{"compound": "RuPtAgAl", "space_group": "F-43m", "system": "neutral Pt vacancy, 32-atom cell, from the pure elements", "method": "PET-OMAD-S (machine-learned potential)", "ΔE_f [eV]": 1.40}
{"compound": "In2Ga2SeTe3", "space_group": "P3m1", "system": "neutral antisite indium on the gallium sublattice (next to 1 In and 3 Se), supercell size: 32 atoms, reference: pure elements", "method": "rVV10", "ΔE_f [eV]": -0.11}
{"compound": "TiPt4Se5Te5", "space_group": "P3m1", "system": "neutral native titanium interstitial, supercell size: 45 atoms, reference: pure elements", "method": "vdW-DF-C09", "remark": "doubtful: it includes the strain energy of another functional's geometry", "ΔE_f [eV]": -1.61}
{"compound": "SrMg2PtIn", "space_group": "I4mm", "system": "neutral In-on-Pt antisite, 25-atom cell, from the pure elements", "method": "SevenNet-l3i5 (machine-learned potential)", "ΔE_f [eV]": 1.58}
{"compound": "Y2Sc3InN6", "space_group": "P2/m", "system": "neutral nitrogen vacancy (next to 2 Sc and 4 Y), supercell size: 24 atoms, reference: pure elements", "method": "mBEEF", "remark": "doubtful: it includes the strain energy of another functional's geometry", "ΔE_f [eV]": 4.28}
{"compound": "SrCrNiP2", "space_group": "I-4m2", "system": "neutral carbon interstitial, supercell size: 25 atoms, reference: pure elements", "method": "DFT-LDA", "remark": "doubtful: it includes the strain energy of another functional's geometry", "ΔE_f [eV]": 1.15}
{"compound": "Ca2PbI6", "space_group": "P-31m", "system": "neutral hydrogen interstitial, supercell size: 27 atoms, reference: pure elements", "method": "rVV10", "ΔE_f [eV]": 2.02}
{"compound": "AgGa3Al", "space_group": "P63mc", "system": "neutral gallium vacancy (next to 3 Ag and 9 Ga), supercell size: 40 atoms, reference: pure elements", "method": "DFT (PBEsol)", "remark": "doubtful", "ΔE_f [eV]": 0.54}
{"compound": "Ni4AuGa3", "space_group": "P4/mmm", "system": "neutral antisite gold on the gallium sublattice (site 1 of 3), supercell size: 32 atoms, reference: pure elements", "method": "hybrid DFT (HSE06)", "remark": "doubtful: it includes the strain energy of another functional's geometry", "ΔE_f [eV]": 1.20}
{"compound": "InGaSeTe", "space_group": "P3m1", "system": "neutral antisite gallium on the indium sublattice (site 3 of 3), supercell size: 36 atoms, reference: pure elements", "method": "DFT (PBEsol)", "remark": "doubtful: it includes the strain energy of another functional's geometry", "ΔE_f [eV]": -0.10}
{"compound": "InGaAlSb3", "space_group": "P3m1", "system": "neutral F interstitial, 36-atom cell, from the pure elements", "method": "r2SCAN+D3(BJ)-ATM", "ΔE_f [eV]": -3.37}
{"compound": "MgNi2IrO6", "space_group": "R3", "system": "neutral nickel vacancy (site 2 of 2), supercell size: 40 atoms, reference: pure elements", "method": "DFT (PBEsol)", "remark": "doubtful", "ΔE_f [eV]": 1.92}
{"compound": "ScCuIn", "space_group": "P31m", "system": "neutral antisite indium on the scandium sublattice, supercell size: 27 atoms, reference: pure elements", "method": "r2SCAN+SOC", "ΔE_f [eV]": 1.51}
{"compound": "Nb2MoAl3N6", "space_group": "P3m1", "system": "neutral aluminum vacancy (site 3 of 3), supercell size: 48 atoms, reference: pure elements", "method": "optPBE-vdW", "remark": "doubtful: it includes the strain energy of another functional's geometry", "ΔE_f [eV]": 5.84}
{"compound": "CsTiTe2", "space_group": "C2/c", "system": "neutral native cesium interstitial, supercell size: 32 atoms, reference: pure elements", "method": "DFT (PBEsol)", "ΔE_f [eV]": 0.13}
{"compound": "TiSnS4", "space_group": "P3m1", "system": "neutral tin vacancy (site 1 of 2), supercell size: 36 atoms, reference: pure elements", "method": "MACE-MPA-0+D3(BJ) (machine-learned potential)", "ΔE_f [eV]": 5.67}
{"compound": "Hf5ZrTi2N4", "space_group": "P1", "system": "neutral antisite hafnium on the titanium sublattice, supercell size: 36 atoms, reference: pure elements", "method": "DFT (PBEsol)", "ΔE_f [eV]": 0.21}
{"compound": "Pb7SnSe8", "space_group": "P-1", "system": "neutral selenium vacancy (site 2 of 4), supercell size: 32 atoms, reference: pure elements", "method": "DFT (r2SCAN)", "remark": "doubtful", "ΔE_f [eV]": 2.40}
{"compound": "InGaAsSb", "space_group": "Pmm2", "system": "neutral antisite arsenic on the gallium sublattice (site 1 of 3), supercell size: 24 atoms, reference: pure elements", "method": "DFT-LDA", "remark": "doubtful: it includes the strain energy of another functional's geometry", "ΔE_f [eV]": 1.43}
{"compound": "V4C3", "space_group": "Cmmm", "system": "neutral V vacancy (5-fold site), 28-atom cell, V-rich", "method": "PET-OMAD-S (machine-learned potential)", "ΔE_f [eV]": 5.05}
{"compound": "Pb4Cd3SnSe8", "space_group": "Pm", "system": "neutral antisite tin on the lead sublattice (site 1 of 4), supercell size: 32 atoms, reference: pure elements", "method": "hybrid DFT (HSE06)", "ΔE_f [eV]": 0.43}
{"compound": "Zr5AgSn3", "space_group": "P63/mcm", "system": "neutral tin vacancy, supercell size: 36 atoms, reference: pure elements", "method": "hybrid DFT (HSE06)", "remark": "doubtful: it includes the strain energy of another functional's geometry", "ΔE_f [eV]": 3.27}
{"compound": "K3BiAs6Se12", "space_group": "P-3", "system": "neutral native selenium interstitial, supercell size: 44 atoms, reference: pure elements", "method": "LAK", "remark": "doubtful: it includes the strain energy of another functional's geometry", "ΔE_f [eV]": 0.98}
{"compound": "ordered PbS0.75Se0.25", "space_group": "P2/m", "system": "neutral antisite selenium on the sulfur sublattice (site 2 of 3), supercell size: 32 atoms, reference: pure elements", "method": "hybrid DFT (HSE06)", "remark": "doubtful: it includes the strain energy of another functional's geometry", "ΔE_f [eV]": -0.10}
{"compound": "BaCaSbBr", "space_group": "R-3m", "system": "neutral Ca vacancy, 32-atom cell, from the pure elements", "method": "DFT (r2SCAN)", "ΔE_f [eV]": 4.25}
{"compound": "TaRuSi", "space_group": "P21/m", "system": "neutral tantalum vacancy (next to 7 Ru and 5 Si), supercell size: 36 atoms, reference: pure elements", "method": "hybrid DFT (HSE06)", "remark": "doubtful: it includes the strain energy of another functional's geometry", "ΔE_f [eV]": 3.59}
{"compound": "WMo5N3", "space_group": "P3m1", "system": "neutral nitrogen vacancy (site 1 of 3), supercell size: 36 atoms, reference: pure elements", "method": "DFT (PBEsol)", "ΔE_f [eV]": 1.58}
{"compound": "ordered In0.875Al0.125P", "space_group": "Fmm2", "system": "neutral indium vacancy (site 3 of 3), supercell size: 32 atoms, reference: pure elements", "method": "hybrid DFT (HSE06)", "remark": "doubtful: it includes the strain energy of another functional's geometry", "ΔE_f [eV]": 5.51}
{"compound": "AuCu6In", "space_group": "P-6m2", "system": "neutral copper vacancy (site 1 of 2), supercell size: 24 atoms, reference: pure elements", "method": "AM05", "remark": "doubtful: it includes the strain energy of another functional's geometry", "ΔE_f [eV]": 1.06}
{"compound": "Rb2KNbO4", "space_group": "I-42m", "system": "neutral K vacancy, 40-atom cell, from the pure elements", "method": "r2SCAN+D3(BJ)", "ΔE_f [eV]": 4.30}
{"compound": "Ta4Nb2C3", "space_group": "P31m", "system": "neutral tantalum vacancy (site 1 of 2), supercell size: 27 atoms, reference: pure elements", "method": "hybrid DFT (HSE06)", "remark": "doubtful: it includes the strain energy of another functional's geometry", "ΔE_f [eV]": 6.13}
{"compound": "CoRe2O8", "space_group": "P-3", "system": "neutral O vacancy (1-fold site), 33-atom cell, from the pure elements", "method": "rev-vdW-DF2", "ΔE_f [eV]": 3.71}